First-principles data

We ran r²SCAN on a Zn atom (bonded to 4 O; 1.82 Å from the defect) at an O vacancy (charge +2; the missing O was bonded to 1 In and 3 Zn; nearest metals Zn at 1.8 Å, Zn at 2.4 Å, Zn at 2.5 Å, Zn at 2.9 Å and In at 3.2 Å) in amorphous 5:1:6 indium-gallium-zinc oxide (remark: not checked against measurements; a learned potential made the glass; without the cell's charged background, about 0.2 eV higher per unit of positive charge; with the core hole its sign may differ) and found that its initial-state Zn 1s binding-energy shift (relative to its element's mean in the defect-free film) is 0.27 eV and its initial-state Zn 1s binding-energy shift (relative to the same atom without the defect) is 0.26 eV.